First-principles data

WC predicts that the neutral point defect Li$_\text{i}$ in ordered Si$_{0.5}$Ge$_{0.5}$ (space group Cm) (Ge-rich limit, 32-atom supercell under -2% (11-20) biaxial strain ({110} of the parent cubic lattice)) (remark: doubtful: it includes the strain energy of another functional's geometry) has a defect formation energy of 0.1 eV.